Computed values

formula, symmetry, system, method, remark, result
isolated Rb⁰–Tc⁰ atom pair, -, "lowest electronic state found, relative to the separated-atom limit", scalar-relativistic r2SCAN, not checked against measurements, interaction energy (0.8 Å apart) 486.4 eV; interaction energy (0.9 Å apart) 307.5 eV
amorphous AlF3, -, "reaction Al* + 3 F* + 2 HBr(g) → Al vacancy + AlFBr2(g) + 2 HF(g) at a top Al atom (originally bonded to 5 F), 1.39 nm² cell", rev-vdW-DF2//r2SCAN+rVV10, r2SCAN+rVV10 missed its lab check on which materials etch; one site of one small amorphous model, overall reaction energy per atom removed 4.18 eV
interstitial Rh in amorphous SiO2, -, "in charge state +3, E_F = (E_VBM + E_CBM)/2, averaged over the most favourable site per cell", PBEsol on r2SCAN geometries, not checked against measurements; a learned potential made the glass; this method may prefer other sites, solution energy (against bulk Rh) 10.30 eV; solution energy (against a free Rh atom) 3.63 eV
trinickel silicide (Ni3Si), Pm-3m, "glide on (111) with slip vector 1/2[1-10], interlayer distance across the slip plane: 2.00 Å", DFT-r2SCAN, not checked against measurements; this method probably overstates the magnetism, unstable stacking fault energy (relaxed only along the normal) 1089 mJ/m²; fraction of the slip at the energy's maximum (relaxed only along the normal) 0.58; greatest restoring stress (relaxed only along the normal) 12.22 GPa; fault energy after the whole slip (relaxed only along the normal) 682 mJ/m²
amorphous In-Ga-Zn oxide (In:Ga:Zn = 3:2:1), -, "O atom (bonded to 1 In and 2 Ga; to 2 Ga without the defect; 3.72 Å from the defect) at an O vacancy (charge +2; the missing O was bonded to 2 In, 1 Ga and 1 Zn; nearest metals Zn at 2.5 Å, In at 2.8 Å, Ga at 2.8 Å, In at 3.3 Å and In at 3.5 Å)", DFT-r2SCAN, such values missed their lab check; a learned potential made the glass; includes a lasting rearrangement of the glass, quadrupole coupling C_Q of ¹⁷O 6.61 MHz; field-gradient asymmetry η 0.35
gaseous IrH2F2, -, name: difluorodihydridoiridium, ωB97M-V//ωB97X-D3(BJ), -, Ir 5d share of the extra electron's orbital in the relaxed anion 81 %; F 2p share of the extra electron's orbital in the relaxed anion 18 %; root-mean-square radius of the extra electron's orbital in the relaxed anion 1.3 Å
interstitial Mg in amorphous Ti42Si8N50, -, "relaxation started from the biggest holes in the network, averaged over sites", DFT-r2SCAN, a learned potential made the glass, Bader charge of Mg (at the easiest hop's saddle) 1.68 e; Bader volume of Mg (at the easiest hop's saddle) 5.4 Å³; magnetic moment of Mg (at the easiest hop's saddle) 0.0 μB; distance from Mg to its nearest atom (at the easiest hop's saddle) 2.00 Å
gas-phase dissociative electron attachment e⁻ + CH2FCH=CH2 → CH2FCCH2⁻ (as loosely held pieces) + H, -, parent molecule: 3-fluoropropene, CCSD(T)//ωB97X-D3(BJ), not checked against measurements, thermochemical threshold energy at 0 K 2.48 eV